According to HSE06 ΔSCF on r2SCAN geometries, a Ga atom (neighbours O at 1.82, 1.85, 1.85 and 1.88 Å; nearest metal Zn at 2.85 Å) in amorphous InGaZnO4 quenched at 3 K/ps (defect-free, melt-quenched sample 5) (remark: not checked against measurements; a learned potential made the glass) has a core-level Ga 2p binding-energy shift (relative to its element's mean in the defect-free film) of 0.00 eV.

According to HSE06 ΔSCF on r2SCAN geometries, Bi on Ga's site in β-Ga2O3 (C2/m) (charge +2, on the Ga site with 6 O at 1.94 to 2.07 Å, atom: Ga with 6 O at 1.90 to 2.16 Å, 3.2 Å from the defect) (remark: such values missed their lab check, which had only other elements) has a core-level Ga 2p binding-energy shift (relative to the same site in the perfect crystal) of 0.89 eV and a core-level Ga 2p binding-energy shift (relative to the mean over Ga's sites in the perfect crystal) of 0.85 eV.